Computed values

Crystal & Symmetry & Method & Result \\
\hline
Ba$_{2}$InTaO$_{6}$ & Fm$\bar{3}$m & DFT-HSE06 & 300 K lattice thermal conductivity (LTC) along a from the Peierls–Boltzmann equation using HSE06 5.56 W m⁻¹ K⁻¹; κ$_{ph}$,b (300 K, HSE06 BTE) 5.56 W m⁻¹ K⁻¹; lattice thermal conductivity along the c axis at room temperature (BTE, HSE06) 5.56 W m⁻¹ K⁻¹; thermal-conductivity-weighted median phonon mean free path at room temperature from HSE06 BTE calculations 8.3 nm; κ$_{L}$,avg (300 K, isotopically pure, BTE, HSE06) 5.57 W m⁻¹ K⁻¹; four-phonon scattering fraction for heat-carrying phonons at room temperature (BTE, HSE06) 18.4 % \\
Dy$_{4}$S$_{3}$ & R$\bar{3}$m & r²SCAN+rVV10 & average volume per atom 22.8 A^3/atom \\